formula & space group & system & functional & remark & energy of substitution [eV] \\
\hline
Pd$_7$Sn & Fm$\bar{3}$m & Sb$_\text{Sn}$, 1 in 4 & r2SCAN & - & 0.22 \\
Sc6ZnTe2 & P-62m & Hf substituting for Sc (12-fold site), 1 in 18 & MS-B86bl & doubtful: it includes the strain energy of another functional's geometry & 0.31 \\
PtPd$_5$Cu$_6$ & C2/m & Au$_\text{Cu}$ (next to 6 Pd and 2 Pt), 1 in 18 & PBEsol & - & 0.38 \\
RhPt$_3$Al$_4$ & R3 & Pd$_\text{Pt}$, 1 in 12 & PBEsol & - & 0.17 \\